DFT results

According to DFT (r2SCAN), Cd7 Cs8 F48 In8 Ru1 in Cm, monoclinic has a compression modulus of 35 GPa.
According to r²SCAN+U, VP$_{2}$O$_{7}$ in Fdd2 has a site magnetic moment (max.) of 0.72 μ_B, a μ$_{0M}$ of 0.00 T and an energy gain of the FM state over the most stable alternative spin configuration of -1 meV per magnetic atom.
According to DFT (r2SCAN), Fe3Co4Ga in P4/mmm has an average energy of a set of vacancies of 1.82 eV.
According to DFT (r2SCAN), the (010) surface plane of Sc$_{5}$SiTe$_{5}$ in C2/m has an adsorption energy of the undissociated NH$_{3}$ molecule with the r²SCAN meta-GGA of -1.15 eV.
According to DFT (r2SCAN), Ti4MoCo in Cmmm has a net magnetic moment μ of 0.5 μB/atom.
According to DFT (r2SCAN), the (210) surface of NbPdB in Pnma has a surface energy per unit area of 2.3 J/m2.
According to HSE06+D3, Ag$_{2}$CdGeTe$_{4}$ in I-4 has a calculated band gap of 1.0 eV.
At the DFT (r2SCAN) level, Zr$_{5}$BBi$_{3}$ in P6$_{3}$/mcm shows an elastic shear modulus of 63 GPa and an E-modulus of 159 GPa.
According to DFT (r2SCAN), the (110) surface of LaMg4Al2 in P42/mnm has a surface energy per unit area of 1.0 J/m2.
At the DFT (r2SCAN) level, Ho$_{3}$ScO$_{6}$ in R-3 shows a degree of elongation of the equilibrium particle shape of 1, a flatness of the Wulff polyhedron of 1.06, a relative area of the most exposed facet family in the Wulff construction of 26 %, a mean specific surface energy of the Wulff polyhedron of 1.47 J/m2, a formation energy ΔE$_{f}$ for a 5 nm crystallite of -3.767 eV/atom and a sphericity (Wulff construction) of 0.935.
According to r²SCAN+D4, PtS$_{2}$ in R-3m has a compression modulus of 46 GPa.
At the RPBE level, the (0001) surface of Nb6Zn7 in R-3m (remark: on the Nb side of (0001), with the saddle 0.95 eV below the gas) shows an E$_{a}$(CO(g) dissociative adsorption, RPBE) of 0.00 eV.
At the r²SCANh level, NiIn$_{8}$As$_{7}$S$_{32}$ in C2 (remark: the magnetic order is undecided) shows a site magnetic moment (max.) of 0.58 μ_B and a μ$_{0M}$ of 0.01 T.
At the DFT (r2SCAN) level, the (100) surface plane of CoAlSi in P2$_{1}$/m (nonmagnetic calculation) shows a surface energy per unit area of 1.4 J/m2.
According to DFT (r2SCAN), ThP in Fm-3m has a compression modulus of 117 GPa. Measurements on it find a bulk modulus of 137 GPa.
According to r²SCAN+rVV10, MnSbSe4 in C2/m has a sliding barrier ΔE$_{slide}$ of 1.58 meV Å⁻² and an interlayer sliding barrier (at the harder gap if there are two) of 1.58 meV Å⁻².